Task: estimate the rev-vdW-DF2 result for Pt6SSe5Te6 [P31m] (remark: doubtful: it includes the strain energy of another functional's geometry).
Answer: energy of mixing from PtSTe and PtSeTe in the P-3m1 structure 1.237 meV/atom